Co3Fe2Th (No. 65) by r2SCAN -> magnetic moment 1.49 μB/atom
AgNb2Te4 (No. 6) by r²SCAN+rVV10 -> magnetic moment 0.00 μB/atom
Ca13Rh2 (P-1) by r²SCAN+rVV10 -> magnetic moment 0.00 μB/atom
AlO4ScZn (No. 63) by r2SCAN -> magnetic moment 0.00 μB/atom